Calculated properties

| Crystal | Symmetry | Case | Functional | Remark | Eigenvalue of A(²⁹Si) closest to zero [MHz] | ²⁹Si hyperfine parameter A<sub>2</sub> (principal values ordered by magnitude) [MHz] | ²⁹Si HF tensor principal value A<sub>ii</sub> (largest in magnitude) [MHz] |
|---|---|---|---|---|---|---|---|
| beta-Si3N4 | P63/m | interstitial Pt, charge +1, spin 1/2, about Ci symmetry, nucleus: Si with 4 N at 1.73 to 1.74 Å, 5.65 Å from the atom with the most spin, mean of 2 alike | DFT-HSE06 | the isotropic part lacks core polarization | -0.34 | -0.41 | -0.91 |
| c-silicon | - | vanadium at an interstitial site, charge 0, spin 5/2, about Td symmetry, nucleus: Si with 4 Si at 2.35 to 2.36 Å, 5.95 Å from the atom with the most spin, mean of 12 alike | DFT-HSE06 | the ground state is unsure; the isotropic part lacks core polarization | -3.66 | -3.68 | -4.11 |
| 4H-silicon carbide | P6<sub>3</sub>mc, No. 186 | F<sub>i</sub>–N<sub>C</sub> pair, 4H polytype, charge +1, spin 1/2, on the quasi-cubic site of C, about Cs symmetry, nucleus: Si with 1 N at 1.79 Å and 3 C at 1.86 to 1.88 Å, 1.79 Å from the atom with the most spin, mean of 2 alike | DFT-HSE06 | this charge is never the stable one; the isotropic part lacks core polarization | 9.77 | 11.8 | 13.5 |